Simulation summary

Compound, Symmetry, Case, Theory, Result
Po₃Rb₂, Cc, "cesium substitutional on rubidium (Cs_Rb) (site 2 of 2), 1 in every 12 substituted", r2SCAN meta-GGA, length of lattice vector a 8.747 Å; unit-cell parameter b 12.00 Å; c-axis length 8.581 Å; average distance from the impurity site to the 9 nearest atoms 3.996 Å; atomic volume change ΔΩ/Ω0 1.020 %
RhZn₈, I4/mmm, "(100) face, film thickness 8.2 Å", PET-MAD-S 1.6 (machine-learned potential), surface energy γ 1.08 J/m2